Computed values

MgZnS2 (space group R3m) | PBEsol | V/N 20.8 Å3/atom
hexagonal Sr2Au2PAs (space group P-6m2) | PBEsol | V/N 23.3 Å3/atom
trigonal NiGa4 (space group P3121) | HSE06 | V/N 16.1 Å3/atom
Pd8Ag (space group I4/mmm), +2.4% biaxial strain in the (001) plane | GFN1-xTB (tight binding) | V/N 16.3 Å3/atom